DFT results

VScSi$_{2}$ (100) surface [Pmn2$_{1}$, #31], t$_{film}$ = 3.6 Å
functional: PBEsol
remark: doubtful: it includes the strain energy of another functional's geometry
surface energy: 1.9 J/m²